Task: estimate the r²SCAN+rVV10 result for Al4 As3 Ga4 Sb5 (P3m1, no. 156) (remark: doubtful: it includes the strain energy of another functional's geometry).
Answer: formation energy -0.3 eV/atom

Q: What does TPSS give for CdBe2HgS4 (I-42m) (remark: doubtful: it includes the strain energy of another functional's geometry)?
A: The formation energy is -0.6 eV/atom.

Task: estimate the PBEsol result for SrB6 (Pm-3m).
Answer: formation energy -0.4 eV/atom
When SrB6 (Pm-3m) is measured, the formation enthalpy is -50.4 kcal/mol (298 K).

Task: estimate the PET-OMat-S (machine-learned potential) result for Ag1 Au1 Co1 Cu1 Sn4 (Cm, no. 8).
Answer: formation energy -0.1 eV/atom

Q: What does BEEF-vdW give for Au4In3Sn3 (P3m1) (remark: doubtful: it includes the strain energy of another functional's geometry)?
A: The formation energy is -0.1 eV/atom.

Task: estimate the PET-OMAD-S (machine-learned potential) result for Sn1 Y1 Zn1 (P6_3/mmc, no. 194).
Answer: formation energy -0.7 eV/atom

Q: What does LAK give for C6H8Cl2N2Ni (P2/c) (remark: doubtful: it includes the strain energy of another functional's geometry)?
A: The formation energy is -0.3 eV/atom.

Task: estimate the PET-OMAD-S (machine-learned potential) result for Pb1 Se1 Ti1 (P4/nmm, no. 129).
Answer: formation energy -0.3 eV/atom

Task: estimate the PBEsol result for Hf1 Nb3 O8 (Pmmm, no. 47).
Answer: formation energy -2.9 eV/atom

Q: What does HSE06 give for Bi1 Cl6 Cu2 Tl1 (R-3, no. 148)?
A: The formation energy is -0.9 eV/atom.

Q: What does r²SCAN give for Ag1 Co7 Cu1 Sn3 (Imm2, no. 44)?
A: The formation energy is 0.2 eV/atom.

Task: estimate the PBEsol result for Ga6AlP6As (R3m).
Answer: formation energy -0.4 eV/atom

Task: estimate the optB86b-vdW result for Pb2 Pd2 Sr1 (P4/nmm, no. 129) (remark: doubtful: it includes the strain energy of another functional's geometry).
Answer: formation energy -0.5 eV/atom

Q: What does HSE06 give for Pd1 Ta7 (Pm-3, no. 200)?
A: The formation energy is -0.1 eV/atom.

Q: What does PET-OMat-S (machine-learned potential) give for Al2 Ir2 Ni1 Ru3 (P4/mmm, no. 123)?
A: The formation energy is -0.3 eV/atom.

Q: What does HSE06 give for Hg5ZnSe3Te3 (P3m1) (remark: doubtful: it includes the strain energy of another functional's geometry)?
A: The formation energy is -0.3 eV/atom.

Task: estimate the BEEF-vdW result for Pb2Pt2SSe3 (P4mm).
Answer: formation energy -0.3 eV/atom

Q: What does LDA give for C2 Cs1 Pt1 Rb1 (P3m1, no. 156)?
A: The formation energy is 0.0 eV/atom.

Task: estimate the PBEsol result for Ag1 Au4 Ba2 Sb3 (P-4m2, no. 115).
Answer: formation energy -0.6 eV/atom

Task: estimate the r²SCAN+rVV10 result for Os1 Pd4 Sc5 (P4/mmm, no. 123).
Answer: formation energy -0.9 eV/atom

Q: What does N12 give for Ba1 O3 Pd1 (P6_3/mmc, no. 194)?
A: The formation energy is -1.4 eV/atom.

Task: estimate the rev-vdW-DF2 result for Mn1 Pd1 S3 Se1 (Cm, no. 8).
Answer: formation energy -0.5 eV/atom

Q: What does r²SCAN give for Al1 Au2 Sn1 Y1 (P4/nmm, no. 129)?
A: The formation energy is -0.7 eV/atom.

Task: estimate the BLYP result for C4 In4 Si1 (P6_3mc, no. 186) (remark: doubtful: it includes the strain energy of another functional's geometry).
Answer: formation energy 0.9 eV/atom